Computed values

- cubic strontium fluoride (Fm-3m), +1.6% biaxial strain in the (110) plane: GW (G₀W₀@PBE) calculated band gap 10.1 eV